{"compound": "orthorhombic Ba9As2Se6", "space_group": "No. 63", "method": "r²SCANh", "net magnetic moment [μB per atom]": 0.0}
{"compound": "rhombohedral Pt2Si3", "space_group": "No. 166", "method": "r2SCAN", "net magnetic moment [μB per atom]": 0.0}
{"compound": "orthorhombic NiZr3O", "space_group": "No. 63", "method": "r2SCAN", "net magnetic moment [μB per atom]": 0.0}
{"compound": "orthorhombic V3B2O6", "space_group": "No. 58", "method": "HSE06", "net magnetic moment [μB per atom]": 0.0}
{"compound": "monoclinic Ga16In7LaN24", "space_group": "No. 6", "method": "HSE06", "net magnetic moment [μB per atom]": 0.0}
{"compound": "Co2Ni2Cu", "space_group": "I4/mmm", "method": "r2SCAN", "net magnetic moment [μB per atom]": 1.0}
{"compound": "monoclinic GaB4As5", "space_group": "No. 5", "method": "r²SCAN+rVV10", "net magnetic moment [μB per atom]": 0.0}
{"compound": "tetragonal In2SbP", "space_group": "No. 122", "method": "HSE06+D3", "net magnetic moment [μB per atom]": 0.0}
{"compound": "Be2B2O5", "space_group": "P21", "method": "HSE06", "net magnetic moment [μB per atom]": 0.0}
{"compound": "orthorhombic PtBaSe2", "space_group": "No. 63", "method": "r²SCAN+rVV10", "net magnetic moment [μB per atom]": 0.0}
{"compound": "orthorhombic NbTaO2NF3", "space_group": "No. 62", "method": "r²SCAN+rVV10", "net magnetic moment [μB per atom]": 0.0}
{"compound": "cubic CdPtHf6", "space_group": "No. 210", "method": "r2SCAN", "net magnetic moment [μB per atom]": 0.0}
{"compound": "tetragonal Au4Si5O12", "space_group": "No. 82", "method": "HSE06", "net magnetic moment [μB per atom]": 0.0}
{"compound": "Chevrel-phase Mo6DySe8", "method": "r2SCAN", "remark": "4f moments left out", "net magnetic moment [μB per atom]": 0.0}
{"compound": "tetragonal AlAgMn2", "space_group": "No. 123", "method": "r2SCAN", "net magnetic moment [μB per atom]": 0.0}
{"compound": "cubic V4Al3FePb4Sr4O24", "space_group": "No. 215", "method": "r2SCAN", "net magnetic moment [μB per atom]": 0.0}